Simulation summary

At the BEEF-vdW level, Cu2HgSiO4 (Pmn21) (-0.75% uniaxial strain along [010]) shows a mean atomic volume of 12.8 Å³/atom.